YAG (yttrium aluminum garnet) (Ia-3d), Be at the Y position, at the chemical-potential limit giving the lowest formation energy, Δμ(Be) = -4.85 eV, Δμ(Y) = -8.32 eV (elemental references); r²SCAN with HSE06 band edges + a polaron self-interaction correction (remark: not checked against measurements); formation energy E_f of the defect with charge 0 for a Fermi level at the top of the valence band: 3.63 eV
hydroxyl-covered monoclinic ZrO2(-111) with a bridging OH density of 4.5 × 10¹⁴ cm⁻², C atom (bonded to 3 H and Si; one of 3 alike) of intact adsorbed SiMe3(OMe), 0.75 nm⁻² coverage; PBEsol ΔSCF on r²SCAN+rVV10 geometries (remark: its lab check passed, but had no case like this; a bond of the surface opens); C 1s BE (vs. E_vac of the adsorbate-free surface, one-point calibration to experiment): 289.57 eV
H abstraction from adsorbed BH2OC(CH3)(CHC(CH3)(O)), giving BHOC(CH3)(CHC(CH3)(O))* + H*, on Rh(100); rev-vdW-DF2 (remark: this method missed its lab check); transition-state energy relative to the gas-phase reactant: -1.91 eV
OH- and H-passivated Si(100)-2×1 (one of each per dimer, OH lining one side of the row and H the other), C atom (in CH2; bonded to 2 H, and to 2 Si of the surface) of reacted CH2 (inserted into a surface Si-Si bond), 0.85 nm⁻² coverage; PBEsol ΔSCF on r²SCAN+rVV10 geometries (remark: not checked against measurements; the surface is metastable, as it has a lower form; other products may be lower); C 1s BE shift from C with 4 bonded H neighbors in CH4 vapor: -2.69 eV